Within PBEsol, tetragonal Np2Ni2In (P4/mbm, tetragonal) (remark: not the ground state) is found to have a mean density of states in a window of roughly ±0.2 eV centred on E_F of 3.121 states/eV per atom, a spin polarisation of the electronic states near the Fermi level of 77.29 % and a maximum spin magnetic moment on a single atom of 3.145 μ_B.
Within HSE06, monoclinic CsFeI3 (C2/m, monoclinic) (remark: doubtful: the cells may be in different spin or electronic states, so their differences needn't come from the stated change) is found to have a theoretical energy gap of 1.34 eV.